First-principles data

Al_i diffusion along the Σ3 (112)[1$\bar{1}$0] symmetric tilt boundary in RuAl (CsCl type) by r²SCAN (remark: not checked against measurements; the defect's lowest form includes an antisite, and might come apart; a path might leave an antisite behind) -> migration barrier in the easiest direction minus the bulk's -0.12 eV, migration barrier in the easiest direction minus the bulk's, plus the segregation energy -1.06 eV